Ca2MnTiO6 [P2_1/c] was studied in HSE06 hybrid DFT, where its calculated energy band gap equals 2.5 eV.
Sn5O6 [P2_1/c] was studied in r2SCAN meta-GGA, where its calculated energy band gap equals 1.7 eV.
Within r2SCAN+rVV10, Cs2PdAu2(010) [Cmce] is found to have a work function of 1.7 eV.
Within r2SCAN meta-GGA, WTcCo2B2 [Pmc2_1] is found to have a calculated energy band gap of 0.0 eV.
Within r2SCAN meta-GGA, Pd3Se2 [R32] is found to have a total magnetic moment per atom of 0.0 μ_B/atom.
Within r2SCAN+U, Al3CrO6 [P2_1/m] is found to have a mass per unit volume of 3.91 g/cm³ and an energy above the convex hull of competing phases of 25 meV/atom.
Within G0W0 from r2SCAN, with spin-orbit coupling where it matters, averaged at 300 K, over all directions, In2AlP3 [Imm2] (start: r²SCAN, carriers: holes) is found to have an avg. m_h* at the G0W0 level of 0.45 m_e.
Within learned potential, on a structure that it relaxed and DFT didn't, RhAuSn3(0001) [R3m] is found to have a CO adsorption energy from a machine learning potential (structure relaxed with that potential, not DFT) of -0.73 eV.
La4Y2Cu3P3O6 [Cmcm] was studied in r2SCAN meta-GGA, where its mass per unit volume equals 6.02 g/cm³, its energy above the convex hull of competing phases equals 14 meV/atom and its energy of cohesion equals 6.06 eV/atom.
Within r2SCAN meta-GGA, LiCd2In5As4Te4 [P-42_1m] is found to have a volume of 31 A^3/atom.
Within r2SCAN meta-GGA, LaCo2Al2(001) [I4/mmm] is found to have a work function of 2.5 eV.
Within r2SCAN+D4, BiCu2SbSe2S2(103) [Pmn2_1] is found to have a surface energy per unit area of 0.5 J m⁻².